Computed values

In3Ga2Al3As8 (P222), neutral In vacancy (site 2 of 3), 32-atom cell, from the pure elements
functional: MACE-MPA-0+D3(BJ) (machine-learned potential)
formation energy E_f: 2.36 eV

ordered Sn0.3Si0.7 (No. 44), neutral vacancy on the Sn sublattice (site 1 of 3), 30-atom simulation cell, Sn-rich chemical potentials
functional: HSE06
remark: doubtful: it includes the strain energy of another functional's geometry
formation energy E_f: 0.37 eV

intermetallic Pt6AuCu5 (No. 71), neutral antisite Pt on the Cu sublattice (site 2 of 3), 36-atom cell, μi = μi(pure element)
functional: BEEF-vdW
remark: doubtful: it includes the strain energy of another functional's geometry
formation energy E_f: 0.46 eV

ordered WS1.5Se0.5 (No. 7), neutral W interstitial, 48-atom cell, μi = μi(pure element)
functional: optB86b-vdW
remark: doubtful: it includes the strain energy of another functional's geometry
formation energy E_f: 5.11 eV

anticotunnite dicesium sulfide, neutral vacancy on the Cs sublattice (4-fold site), 48-atom simulation cell, Cs-rich chemical potentials
functional: PET-OMAD-S (machine-learned potential)
formation energy E_f: 1.53 eV

MgLaCu2Si2 (magnesium lanthanum copper silicide) (No. 12), neutral vacancy on the Mg sublattice, 24-atom cell, μi = μi(pure element)
functional: r2SCAN+rVV10+SOC
remark: doubtful: it includes the strain energy of another functional's geometry
formation energy E_f: 2.01 eV

Zn6S4SeTe (No. 8), neutral Se interstitial, 36-atom cell, μi = μi(pure element)
functional: r2SCAN+SOC
remark: doubtful: it includes the strain energy of another functional's geometry
formation energy E_f: 2.38 eV

Cu2CdSnS3Se (No. 8), neutral antisite Sn on the S sublattice (site 1 of 2), 32-atom cell, μi = μi(pure element)
functional: r2SCAN+rVV10
remark: doubtful: it includes the strain energy of another functional's geometry
formation energy E_f: 2.72 eV

RuPt4Cu2Al (P4/mmm), neutral Ru-on-Pt antisite, 32-atom cell, from the pure elements
functional: HSE06
remark: doubtful: it includes the strain energy of another functional's geometry
formation energy E_f: 0.83 eV

kononovite (NaMgSO4F), neutral antisite Mg on the Na sublattice, 32-atom cell, μi = μi(pure element)
functional: LAK
remark: doubtful: it includes the strain energy of another functional's geometry
formation energy E_f: 3.46 eV

intermetallic Ti2Ni2Ga (No. 127), neutral antisite Ti on the Ga sublattice, 30-atom cell, μi = μi(pure element)
functional: LDA
remark: doubtful: it includes the strain energy of another functional's geometry
formation energy E_f: 1.16 eV

Ga3Al3AsSb5 (No. 6), neutral vacancy on the Sb sublattice (site 5 of 5), 24-atom cell, μi = μi(pure element)
functional: PET-MAD-S 1.6 (machine-learned potential)
formation energy E_f: 3.69 eV

YFe2Ga2C (P4/mmm), neutral C vacancy, 24-atom cell, from the pure elements
functional: MACE-MPA-0 (machine-learned potential)
formation energy E_f: 0.37 eV

Sc3SiC (No. 221), neutral O interstitial defect, 40-atom cell, μi = μi(pure element)
functional: SevenNet-0 (machine-learned potential)
formation energy E_f: -5.71 eV

elpasolite-type K2LiFeF6, neutral Li interstitial, 30-atom cell, μi = μi(pure element)
functional: r2SCAN+rVV10
remark: doubtful: it includes the strain energy of another functional's geometry
formation energy E_f: -1.02 eV

intermetallic CuAl7 (No. 1), neutral vacancy on the Al sublattice (next to 8 Al and 4 Cu), 32-atom simulation cell, Al-rich chemical potentials
functional: r2SCAN+D4
remark: doubtful: it includes the strain energy of another functional's geometry
formation energy E_f: 0.74 eV

intermetallic YAg4Al8 (No. 12), neutral antisite Ag on the Al sublattice (12-fold site), 26-atom cell, μi = μi(pure element)
functional: r²SCAN
formation energy E_f: -0.38 eV

intermetallic MgRhGa (No. 157), neutral vacancy on the Rh sublattice (next to 6 Ga and 3 Mg), 27-atom cell, μi = μi(pure element)
functional: r²SCAN
formation energy E_f: 1.55 eV

InAl4P4Sb (No. 160), neutral vacancy on the Sb sublattice, 40-atom cell, μi = μi(pure element)
functional: r2SCAN+D3(BJ)-ATM
formation energy E_f: 2.70 eV

Y3NiGa3Si2 (yttrium nickel gallium silicide) (No. 157), neutral vacancy on the Y sublattice, 27-atom cell, μi = μi(pure element)
functional: r²SCAN
formation energy E_f: 3.16 eV

Pb8Sn2S5Se5 (No. 2), neutral antisite Sn on the Pb sublattice (site 4 of 4), 40-atom cell, μi = μi(pure element)
functional: rev-vdW-DF2
remark: doubtful: it includes the strain energy of another functional's geometry
formation energy E_f: 0.19 eV

TaMnB4 (P6/mmm), neutral B vacancy, 48-atom cell, from the pure elements
functional: PET-OMat-S (machine-learned potential)
formation energy E_f: 0.72 eV

Ca2Au3InAl4 (P-4m2), neutral Au vacancy (4-fold site), 30-atom cell, from the pure elements
functional: PBEsol
formation energy E_f: 1.91 eV

In2AlN2As (No. 44), neutral vacancy on the Al sublattice, 30-atom cell, μi = μi(pure element)
functional: LDA
remark: doubtful: it includes the strain energy of another functional's geometry
formation energy E_f: 4.36 eV